DFT results

formula & space group & system & functional & remark & result \\
\hline
α-cristobalite SiO$_2$(101) with a single-silanol density of 4.9 nm⁻² & - & band of the umbrella of CH3 bonded to Al (one mode per cell) at the reacting site after the step O-SiMe3* + AlMe2(OiPr) → O-AlMe(OiPr)* + SiMe4 (earlier: SiMe3(NMe2) binds at O-H and loses NMe2 as HNMe2), 1.6 nm² cell & rev-vdW-DF2 & such values missed their lab check in r2SCAN+rVV10; the product may have lower forms & harm. freq. 1199 cm⁻¹ \\
H/Si(100)-(2×1) at 1 ML coverage (one H on each dimerized Si) & - & band of the skeletal bend at CH bonded to two C and Ru (mixed with the antisymmetric Ru-C stretch of CH bonded to two C and Ru; the lower in wavenumber of 2 such; one mode per cell) at the reacting site after the step Si-H* + Ru(EtCp)(dmpd) → Si-Ru(EtCp)* + Hdmpd (dmpd = 2,4-dimethylpentadienyl), 1.2 nm² cell & DFT (PBEsol) & the product may have lower forms & harm. freq. 558 cm⁻¹ \\
hydroxylated m-HfO$_2$($\bar{1}$11) surface (OH coverage: 2.3 nm⁻² terminal, 2.3 nm⁻² bridging) & - & band of the bend of OH bonded to three Hf (mixed with the antisymmetric Mo-O stretch of O bonded to Hf and Mo; motion of the slab's own bonds; the lower in wavenumber of 2 such; one mode per cell) at the reacting site after the step O-H* + O-MoO2Cl* → (O)2MoO2* + HCl (earlier: MoO2Cl2 binds at O-H and loses Cl as HCl), 1.3 nm² cell & rev-vdW-DF2 & such values missed their lab check in r2SCAN+rVV10; other bonds also changed, which the equation doesn't show; the product may have lower forms; less sure, as it couples to atoms that were held & harm. freq. 629 cm⁻¹ \\
amorphous InGaZnO4 with 6.9 OH per nm² & - & band of the Ga-O stretch of OH bonded to Ga (mixed with the Al-C stretch of CH3 bonded to Al; the higher in wavenumber of 2 such; 2 modes per cell) at the reacting site after the step O-H* + O-AlMe2* → (O)2AlMe* + CH4 (earlier: AlMe3 monomer binds at O-H and loses Me as CH4), 1.2 nm² cell & rev-vdW-DF2 & such values missed their lab check in r2SCAN+rVV10; one small patch, and a learned potential made the glass; the product may have lower forms & intensity-weighted band center in the harmonic approximation 659 cm⁻¹ \\
Ru(0001)-(2×2)-O (hcp hollow, 1/4 ML) & - & band of the skeletal bend at N bonded to two C and two Ru (mixed with the motion of the slab's own bonds; the 3rd highest in wavenumber of 3 such; one mode per cell) at the reacting site after the step Ti(NMe2)4 → Ti(NMe2)3* + NMe2*, 1.0 nm² cell & rev-vdW-DF2 & such values missed their lab check in r2SCAN+rVV10; the product may have lower forms & harm. freq. 306 cm⁻¹ \\
hydroxylated m-ZrO$_2$(001) (7.5 μ-OH per nm²) & - & band of the O-H stretch of OH bonded to two Zr (one mode per cell) at the reacting site before the step O-H* + SiMe3(NMe2) → O-SiMe3* + HNMe2, 1.1 nm² cell & rev-vdW-DF2 & such values missed their lab check in r2SCAN+rVV10 & harm. freq. 3687 cm⁻¹ \\
β-Si$_3$N$_4$(0001) covered with NH$_2$ (6.0 nm⁻²) and NH (6.0 nm⁻²) & - & band of the rock of NH2 bonded to two Si (one mode per cell) at the reacting site after the step N-MoF5* + N2H4 → N-MoF4(NHNH2)* + HF (earlier: MoF6 binds at N-H and loses F as HF; one surface proton had also moved), 1.5 nm² cell & rev-vdW-DF2 & such values missed their lab check in r2SCAN+rVV10; the product may have lower forms; less sure, as it couples to atoms that were held & harm. freq. 756 cm⁻¹ \\
hexagonal La2O3 & P-3m1 & N on O's site next to Zr on La's site, charge 0, at a 4-fold site of O, C3v symmetry, local vibrational mode: the 2nd highest of 2, mostly of atoms other than the defect's N & PBEsol at r2SCAN's lattice & its lab check passed, but had no case like this; may lie within the host's longitudinal optical band & harm. freq. 554 cm⁻¹ \\
4H-SiC & - & (B$_{Si}$ + C$_{Si}$) complex, 4H polytype, charge 0, C1 symmetry, local vibrational mode: the highest of 5 found about its light atoms, mostly of atoms other than the defect's C and B, in a phonon gap & HSE06 at r2SCAN's lattice & its lab check passed, but had no case like this; further local modes may be missing & harm. freq. 730 cm⁻¹ \\